Computed values

Task: estimate the DFT (LDA) result for MnTiSb2 (space group P-3m1, trigonal) (spins 120° spiral).
Answer: net moment 0.00 μB per atom